{"compound": "NiSi", "space_group": "Pnma", "system": "W on Ni's site", "method": "LAK + defect scattering theory", "remark": "not checked against measurements", "isotropic average of the dilute-limit defect resistivity per at.% [μΩ cm per at.%]": 23.5}
{"compound": "trinickel silicide (Ni₃Si)", "space_group": "Pm3̄m, #221", "system": "N interstitial (Nᵢ)", "method": "RPBE + defect scattering theory", "remark": "not checked against measurements; may not be converged with the cell's size", "residual resistivity per atomic percent in the dilute limit [μΩ cm per at.%]": 49.2}
{"compound": "copper dialuminide", "space_group": "No. 140", "system": "off-center Cl on the Al site", "method": "LAK + defect scattering theory", "remark": "not checked against measurements", "isotropic average of the dilute-limit defect resistivity per at.% [μΩ cm per at.%]": 15.0}
{"compound": "pentatungsten trisilicide (W₅Si₃)", "space_group": "I4/mcm, #140", "system": "W-on-Si antisite defect (W(Si)), Wyckoff position 4a of Si", "method": "RPBE + defect scattering theory", "remark": "not checked against measurements; spin-orbit coupling would change it", "isotropic average of the dilute-limit defect resistivity per at.% [μΩ cm per at.%]": 43.2}